crystal; symmetry; system; functional; remark; result
Al2Ti; Cmmm; anti-site disordering, S_LRO = 0.74, versus 1 for the ordered crystal and 0 for random site occupancy; PBEsol; -; "typical distance from Ti to the nearest Ti 2.83 Å; typical distance from Ti to the nearest Al 2.73 Å; typical distance from Al to the nearest Al 2.76 Å"
titanium monocarbide; Fm-3m; randomly distributed Ti vacancies, 6% of Ti sites, equivalent to 2.9 per 100 total lattice sites; PBEsol; -; "typical distance from Ti to the nearest Ti 3.01 Å; typical distance from Ti to the nearest C 2.12 Å; typical distance from C to the nearest C 3.00 Å"
titanium disilicide; Fddd; randomly distributed Ti vacancies, 36% of Ti sites, equivalent to 11.9 per 100 total lattice sites; PBEsol; -; "typical distance from Ti to the nearest Ti 3.07 Å; typical distance from Ti to the nearest Si 2.51 Å; typical distance from Si to the nearest Si 2.47 Å"
TiSi; Pnma; randomly placed Si atoms on Ti sites, 12.0 per 100 lattice sites, or 24% of the Ti sites; PBEsol; the lattice partly rebuilt itself on relaxing; "typical distance from Ti to the nearest Ti 3.13 Å; typical distance from Ti to the nearest Si 2.53 Å; typical distance from Si to the nearest Si 2.38 Å"